We ran r²SCAN-D4//PBE0-D3(BJ) on the gas-phase reaction BCl2(Me-amd) → BCl(Me-amd) + Cl (Me-amd: N,N'-dimethylacetamidinato) (remark: not checked against measurements) and found that its bond dissociation enthalpy at 298 K is 422.1 kJ/mol.
When TiN (No. 225) (relaxed [111] tensile loading at a fixed hydrostatic pressure of −2 GPa, stress and strain measured from equilibrium at that pressure) is calculated with r2SCAN (remark: past the first instability in r2SCAN), the strain enthalpy (at 45% tensile strain) is 1829.5 meV/atom and the strain enthalpy (at 47.5% tensile strain) is 1977.9 meV/atom.
When polar orthorhombic (space group No. 29) Hf0.5Zr0.5O2 with Si on 3.12% of cation sites and uncompensated V_O on 1.56% of the O sublattice (no applied stress, Zr16Hf15SiO63 quasirandom supercell (one configuration), homogeneous reversal via polar-spacer layer interchange) is calculated with r²SCAN+rVV10 (remark: not checked against measurements), the energy of the reversed state relative to the start, with the dopants left in place is 6.2 meV per formula unit and the spontaneous polarization (half the charge switched along c) is 50.7 μC/cm².
We ran DD-RSH-CAM on a Si_i center in ordered Hf0.5Zr0.5O2 (No. 65) (remark: a lower state may be missing; a further charge may be stable; this method missed its lab check) and found that its highest stable charge is 4 e and its lowest stable charge is -4 e.
We ran r2SCAN on an O atom (bonded to 3 In and 1 Zn; 3.76 Å from the defect) at interstitial H (charge -1; as H on metal; nearest metals In at 1.8 Å, Zn at 2.3 Å, Zn at 2.6 Å, Zn at 2.7 Å and In at 3.2 Å) in amorphous indium zinc oxide with an atomic In:Zn ratio of 1:1 (remark: not checked against measurements; a learned potential made the glass; usually not the lowest form at this charge; without the cell's charged background, about 0.2 eV higher per unit of positive charge; with the core hole its sign may differ) and found that its initial-state O 1s binding-energy shift (relative to its element's mean in the defect-free film) is -0.10 eV and its initial-state O 1s binding-energy shift (relative to the same atom without the defect) is -0.02 eV.
When ZrCl4/chlorinated rutile-TiO2(110) (Cl_t 2.6 nm⁻², Cl_br 2.6 nm⁻²) (intact molecule, surface coverage 0.87 nm^-2) is calculated with rev-vdW-DF2//r²SCAN+rVV10 (remark: not checked against measurements; depends on the slab's thickness), the adsorption energy (negative if bound) is -0.85 eV.
We ran transition-state theory on HSE06-D3(BJ)//r²SCAN+rVV10 on the reaction OH* + BuPO3H2 → O2P(OH)Bu* + H2O (BuPO3H2 = butylphosphonic acid) on Cu native-oxide surrogate, Cu2O(100) with 5.6 bridging OH per square nanometer (surface cell area 1.43 nm², p = 10 Pa) (remark: r2SCAN+rVV10 missed its lab check on sticking probabilities) and found that its Arrhenius activation energy of the reaction from the adsorbed state (250 °C) is 0.48 eV, its log10 of the rate constant of the reaction from the adsorbed state in s⁻¹ (250 °C) is 8.3, its log10 of the reverse rate constant in s⁻¹ (250 °C) is 12.9 and its log10 of the reaction probability per collision (250 °C) is 0.0.
When gaseous FeCl(CO)4 (name: tetracarbonylchloroiron) is calculated with r²SCAN-D4//ωB97X-D3(BJ) (remark: not checked against measurements; a ground state's spin is unsure), the adiabatic ionization energy is 8.40 eV.
We ran r2SCAN on a freestanding nanowire (growth direction [100], diameter 1.17 nm) of RuAl (No. 221) (24 atoms/cell, cell formula Al12Ru12, 300 K, I ∥ wire axis, site-projected within atomic spheres) (remark: magnetic here, unlike the bulk, perhaps spuriously; functionals differ widely on its moments) and found that its share of the ballistic conductance (on the undercoordinated atoms) is 71.0 %.
We ran r²SCAN ΔSCF on a Ga atom (neighbours O at 1.82, 1.84 and 1.86 Å; H at 1.67 Å; nearest metal Zn at 2.96 Å; 1.67 Å from the defect) at an O vacancy holding one H (charge -1; as H on metal; the missing O was bonded to 1 In, 1 Ga and 2 Zn; nearest metals Ga at 1.9 Å, Zn at 2.0 Å, Zn at 2.3 Å, In at 2.9 Å and Zn at 3.5 Å) in a-InGaZnO (In:Ga:Zn = 1:3:6) (remark: not checked against measurements; a learned potential made the glass; it may ionize in a larger cell; metals trap two of the electrons, and in HSE06 such forms are almost never as stable as charge +1; without the cell's charged background, about 0.2 eV higher per unit of positive charge) and found that its core-level Ga 2p binding-energy shift (relative to its element's mean in the defect-free film) is 0.32 eV.
We ran HSE06 (partly with r²SCAN force constants) + T-matrix and Boltzmann transport on V_O in monoclinic ZrO2 (three-coordinate oxygen site, charge state +2, without electron-phonon scattering, orientationally averaged) (remark: the same calculation in r2SCAN missed its lab check on dopants that give free carriers; the defect's scattering is probably a little low; the host's anharmonic force constants fit less well than usual; a lower structure may have been missed; this charge state may not be the stable one) and found that its lattice thermal conductivity at 300 K (1e17 defects/cm³) is 11.1 W/(m K), its lattice thermal conductivity at 300 K (1e18 defects/cm³) is 11.1 W/(m K), its lattice thermal conductivity at 300 K (1e19 defects/cm³) is 10.9 W/(m K), its lattice thermal conductivity at 300 K (1e20 defects/cm³) is 9.52 W/(m K) and its lattice thermal conductivity at 300 K (1e21 defects/cm³) is 5.74 W/(m K).
When gaseous NbOBr (name: bromooxoniobium) is calculated with ωB97X-D3(BJ), the harmonic wavenumber (mode 1 of 3 in ascending order) is 134 cm-1, the harmonic wavenumber (mode 2 of 3 in ascending order) is 294 cm-1 and the harmonic wavenumber (mode 3 of 3 in ascending order) is 1056 cm-1.
We ran r²SCAN+rVV10 on Pca2₁ HfO2 with 3.12% Ca on cation sites, compensated by vacancies on 1.56% of O sites ((111) film, +3% epitaxial strain, one Hf31CaO63 SQS supercell) and found that its effective coordination number of Ca is 5.9, its mean bond length of Ca is 2.321 Å, its effective coordination number of Hf is 6.5, its mean bond length of Hf is 2.137 Å, its effective coordination number of O is 3.3 and its mean bond length of O is 2.141 Å.
When fcc Ir (Fm-3m) (r2SCAN structure) is calculated with r2SCAN, the mean Fermi velocity is 8.86 ×10⁵ m/s.
When the reaction O-H* + GaMe3 → O-GaMe2* + CH4 (GaMe3 = trimethylgallium) on a-SiO2 slab with 4.1 surface OH per nm² (1.45 nm² surface unit cell) is calculated with ωB97M-V//r²SCAN+rVV10 (remark: not checked against measurements; one patch of a glass that a learned potential made; the slab has a lower form), the reaction energy (from the separated reactants to the adsorbed products) is -1.73 eV, the reaction energy (from the separated reactants to the separated products) is -1.62 eV and the desorption energy of the gaseous product is 0.11 eV.
When the gas-phase dissociative ionization e⁻ + PMe2(iPr) → PMe2⁺ + iPr + 2 e⁻ is calculated with ωB97M-V//ωB97X-D3(BJ) (remark: not checked against measurements), the thermochemical threshold energy at 0 K is 10.69 eV.
We ran r2SCAN on the P21/c monoclinic phase of HfO2 with Ti dopants occupying 25% of cation sites (fully relaxed, single Hf24Ti8O64 SQS) and found that its mean static permittivity (at fixed strain) is 22.3, its lowest principal static permittivity (at fixed strain) is 16.7, its middle principal static permittivity (at fixed strain) is 22.8 and its highest principal static permittivity (at fixed strain) is 27.4.
When the reaction [S]* + Ru(tmm)(CO)3 → [S]Ru(tmm)(CO)2* + CO (Ru(tmm)(CO)3 = tricarbonyl(trimethylenemethane)ruthenium) at a full inhibitor layer of butanethiol (bound by BuSH → C4H9* + S* + ½ H2; 2.7 per nm²) on W(110) (clean surface) (surface cell area 1.48 nm², p = 10 Pa) is calculated with transition-state theory on r²SCAN+rVV10 (remark: not checked against measurements; from a constrained structure, not a true saddle; with estimated vibrations), the log10 of the prefactor of the reaction from the adsorbed state in s⁻¹ (250 °C) is 10.3 and the log10 of the rate constant of the reaction from the adsorbed state in s⁻¹ (250 °C) is 1.5.
We ran r2SCAN on an O atom (bonded to 2 In, 1 Ga and 1 Zn; 3.70 Å from the defect) at an O vacancy holding one H (charge -1; as H on metal; the missing O was bonded to 1 In, 1 Ga and 2 Zn; nearest metals Ga at 1.7 Å, Zn at 1.9 Å, In at 2.4 Å, Zn at 2.5 Å and Ga at 3.5 Å) in amorphous InGaZnO4 (cooled at 3 K/ps) (remark: such values missed their lab check; a learned potential made the glass; it may ionize in a larger cell; metals trap two of the electrons, and in HSE06 such forms are almost never as stable as charge +1) and found that its quadrupole coupling C_Q of ¹⁷O is -2.57 MHz and its field-gradient asymmetry η is 0.84.
We ran ωB97M-V//ωB97X-D3(BJ) on gaseous SnF4(C2H4) (name: (ethylene)tetrafluorotin) (remark: not checked against measurements) and found that its vertical ionization energy is 11.84 eV, its adiabatic ionization energy (the cation is in loosely held pieces) is 10.21 eV, its vertical electron affinity is 0.88 eV, its adiabatic electron affinity is 2.13 eV and its anion vertical detachment energy is 3.71 eV.
We ran PBEsol on r²SCAN+rVV10 geometries on anatase TiO2 co-doped with 1 La on Ti and 1 Cl on O sites per 8 formula units (most stable configuration found, fully relaxed cell, Cm symmetry, parent anatase axes a ≤ b) (remark: not checked against measurements; the anatase cell is partly reconstructed; its symmetry isn't settled) and found that its mean Born effective charge of La along a is 4.60 e, its mean Born effective charge of La along b is 4.39 e, its mean Born effective charge of La along c is 4.33 e, its mean Born effective charge of Ti along a is 6.22 e, its mean Born effective charge of Ti along b is 5.17 e and its mean Born effective charge of Ti along c is 5.32 e.
When LaOs2B2 (Fddd) (r2SCAN structure, axes a < b < c) is calculated with r²SCAN with spin–orbit coupling, the ballistic conductance per area (across the (001) plane) is 0.292 ×10¹⁵ S/m², the ballistic conductance per area (across the (100) plane) is 0.184 ×10¹⁵ S/m², the ballistic conductance per area (across the (010) plane) is 0.305 ×10¹⁵ S/m², the ballistic conductance per area (across the (110) plane) is 0.231 ×10¹⁵ S/m², the ballistic conductance per area (across the (101) plane) is 0.245 ×10¹⁵ S/m² and the ballistic conductance per area (across the (011) plane) is 0.314 ×10¹⁵ S/m².
When the reaction Si-H* + MoO2Cl2 → Si-MoO2Cl* + HCl at a full inhibitor layer of butylphosphonic acid (bound by BuPO3H2 + H* → PC4H10O3* + H2; 5.1 per nm²), less one molecule per cell, on dimerized Si(100)-(2×1) surface saturated with one H atom per dimer atom (1.18 nm² surface unit cell) is calculated with rev-vdW-DF2//r²SCAN+rVV10 (remark: not checked against measurements; a higher saddle may lie on the way; from a constrained structure, not a true saddle; the true top may be higher), the transition-state energy (relative to the separated reactants) is 2.16 eV, the activation barrier (from the adsorbed state) is 2.87 eV and the shift of the transition-state energy by the inhibitor (inhibited less uninhibited surface, each at its best site) is 1.45 eV.
We ran LAK + Landauer transport on N at the Σ13 (510) symmetric tilt boundary with a [001] tilt axis in bcc molybdenum (interstitial segregant, 1.32 atoms/nm² of boundary) (remark: the same calculation in r2SCAN missed its lab check on pure metals' clean boundaries; may not be converged) and found that its specific resistance added to the clean boundary's is 0.069 fΩ m², its specific resistance is 0.694 fΩ m², its mean electron reflection probability is 45.3 % and its Landauer conductance per area is 0.6522 ×10¹⁵ S/m².
When the asymmetric 48.9° grain boundary (1 -4 0)/(-10 -2 7) (Σ51) in bcc Nb is calculated with r2SCAN (remark: may depend on the cell's size), the radius of the largest interstitial hole, to the nearest nucleus is 2.26 Å.
We ran r²SCAN-D4//ωB97X-D3(BJ) on gaseous SiFBrI2 (name: bromofluorodiiodosilane) and found that its adiabatic ionization energy is 9.36 eV.
When the polar Pca2₁ phase of Hf0.5Zr0.5O2 with 3.12 cat.% Ti (zero external stress, single Zr16Hf15TiO64 SQS cell, concerted ferroelectric switching by O migration across the cation layers via Pbcm) is calculated with HSE06 on r²SCAN+rVV10 geometries (remark: not checked against measurements), the switching barrier is 172.6 meV per formula unit.
We ran ωB97M-V/SMD//B3LYP-D4 on aqueous-phase Ge–F scission of Ge(OH)3-F by the OH⁻ ion (3 additional explicit water molecules, 1 M etchant, associative mechanism) (remark: this method missed its lab check; the change with temperature is unreliable) and found that its Gibbs energy barrier at 80 °C (largest rise from the reactants or any minimum reached first) is 26.7 kJ/mol and its log10 of the Eyring rate per bond in s⁻¹ (80 °C, 1 mol/L of etchant) is 8.9.
When a free-standing 1.71 nm thick (0001) film of Ru (P63/mmc) (8 atomic layers, with 7.9 O atoms/nm² adsorbed in an ordered layer on the top face, 300 K, current along [11-20]) is calculated with PBEsol on rescaled r²SCAN geometries (remark: not checked against measurements), the ballistic conductance per width (Fermi level shifted by -0.2 eV) is 27.4 G₀/nm, the ballistic conductance per width (Fermi level shifted by -0.1 eV) is 26.7 G₀/nm, the ballistic conductance per width (Fermi level shifted by +0.1 eV) is 28.6 G₀/nm and the ballistic conductance per width (Fermi level shifted by +0.2 eV) is 28.9 G₀/nm.
We ran ωB97M-V//ωB97X-D3(BJ) on the gas-phase fragmentation reaction [Co(SiCl3)(CO)4]⁺ → [SiCl3]⁺ + Co(CO)4 (remark: not checked against measurements; the double hybrid and the other functionals disagree) and found that its dissociation energy at 0 K is 2.38 eV.
We ran PBE0-D3(BJ) on gaseous BH3(NH3) and found that its dipole moment is 5.32 D, its HOMO energy is -7.80 eV, its theoretical HOMO-LUMO gap is 6.99 eV, its zero-point energy is 183.9 kJ/mol, its standard entropy at 298 K is 239 J/(mol K) and its harmonic wavenumber of the strongest infrared band is 2499 cm-1.
When one Kr atom in hybrid organosilica glass (SiCOH) with CH2 substituted for one in four bridging oxygens (simulation cell Si32C16O48H32) (guest in the most stable position of one cell, its centre 3.37 Å from the nearest atom of the empty glass, nearest guest–host pair Kr–H at 3.39 Å) is calculated with PBE0-D3(BJ) on r²SCAN+rVV10 geometries (remark: not checked against measurements; the glass is a bond-switching model), the solution energy (from the free gas, negative if bound) is -0.32 eV.